First-principles data

According to r²SCAN, Ba1 Ir2 Ni1 (space group R3m, No. 160) has a resistivity times mean free path along worst axis of 586 ×10⁻¹⁶ Ω m².
At the r2SCAN+rVV10 level, Rb1 Ta1 Te3 (space group P6₃/mmc, No. 194) shows a resistivity times mean free path along worst axis of 79.1 ×10⁻¹⁶ Ω m².
According to r²SCAN, Mg2Ru2As (space group P4/mbm) has a resistivity times mean free path along worst axis of 34.9 ×10⁻¹⁶ Ω m².
According to r2SCAN+rVV10, Bi1 P1 Te2 Y4 (space group P2/m, No. 10) has a resistivity times mean free path along worst axis of 32.6 ×10⁻¹⁶ Ω m².
According to r²SCAN, Au1 Ca1 Si1 (space group Imm2, No. 44) has a resistivity times mean free path along worst axis of 28.8 ×10⁻¹⁶ Ω m².
According to r²SCAN, Ga1 Mg2 Rh2 (space group P4/mbm, No. 127) has a resistivity times mean free path along worst axis of 39.9 ×10⁻¹⁶ Ω m².
At the r²SCAN level, Ir1 Ni1 Ta2 (space group I4/mmm, No. 139) shows a resistivity times mean free path along worst axis of 8.06 ×10⁻¹⁶ Ω m².
At the r²SCAN level, B4 Ca1 Fe4 (space group P4₂/n, No. 86) shows a resistivity times mean free path along worst axis of 177 ×10⁻¹⁶ Ω m².